First-principles data

Compound, Symmetry, Functional, Shear modulus [GPa], Young's modulus [GPa], measured
CuTh2, "I4/mcm, No. 140", r2SCAN, 31, 81, -
CoSi15N32, R-3, r2SCAN, 356, 797, -
Na4SiSe4, "Pnma, No. 62", r²SCAN+rVV10, 12, 31, -
wolframite-type MoMnO4, -, r²SCAN+rVV10, 55, 146, -
Rh2CuSe4, "Fd-3m, No. 227", r2SCAN, 25, 70, -
NiTaTe2, "Pmna, No. 53", r²SCAN+rVV10, 20, 53, -
Zn4Pd4La3, "Immm, No. 71", PBEsol, 22, 60, -
211 MAX phase AlNb2C, -, r2SCAN, 120, 296, "shear modulus = 117 GPa, Young's modulus = 294 GPa (ceramic)"
ZnHg2CaTe4, "I-4, No. 82", r²SCAN+rVV10, 8, 22, -
Al5Ir6Mg, "Immm, No. 71", r2SCAN, 141, 352, -
ThP, Fm-3m, r2SCAN, 58, 150, -
Mn5Ge, "P21/m, No. 11", r2SCAN, 44, 105, -
Bi2DyO4Br, "P4/mmm, No. 123", r2SCAN, 42, 107, -
CoAs2O6, "P-31m, No. 162", r²SCAN+U+rVV10, 90, 231, -
BaMnPO4F2, "P21/c, No. 14", r²SCAN+U, 26, 69, -
AcNiSn, Pnma, r2SCAN, 29, 76, -
Ba7Sr8PbO32, "P1, No. 1", r2SCAN, 31, 82, -
Sn8Zn7CaAs16, "I-4, No. 82", r2SCAN, 28, 72, -
Ta2TiSe4, "C2/m, No. 12", r2SCAN, 54, 136, -
Mo15LaCa16O48, "P1, No. 1", r²SCAN+U, 78, 202, -
ordered LaTe0.75S0.25, "R-3m, No. 166", r²SCAN+rVV10, 29, 75, -
NbAlCa2O6, "Fm-3m, No. 225", r²SCAN+rVV10, 115, 289, -
Li2TeO4, "P4122, No. 91", r2SCAN, 46, 115, -
Rh2EuB2N, "I4/mmm, No. 139", r2SCAN, 79, 208, -